Simulation summary

We ran r²SCAN on Sr2Pd3ZnGe4 [P-4m2] (+1% uniaxial strain along [001]) and found that its lattice parameter a is 4.361 Å, its unit cell dimension c is 10.46 Å, its theoretical density is 7.099 g/cc, its mean NN distance is 2.708 Å, its distance from germanium to the closest atom in its first coordination shell is 2.545 Å and its longest center-to-vertex distance in the Ge coordination polyhedron is 2.576 Å. When cubic CaNi3Sn4O12 [Im-3] is calculated with PBE+U, the lattice parameter a is 7.791 Å.